With r²SCAN with spin-orbit coupling in second variation, we obtain for MnTaGe [Pnma] an orbital moment of the most magnetic atom in r2SCAN of 0.057 μB.
Calculations on OsFeBiKO6 [R3] with r²SCAN with spin-orbit coupling in second variation yield an orbital moment of the most magnetic atom in r2SCAN of 0.046 μB.
With r²SCAN with spin-orbit coupling in second variation, we obtain for Ir3Fe [Cmmm] an orbital moment of the most magnetic atom in r2SCAN of 0.061 μB.
With r²SCAN with spin-orbit coupling in second variation, we obtain for Ta2Co4RhIr [P4/mmm] an orbital moment of the most magnetic atom in r2SCAN of 0.042 μB.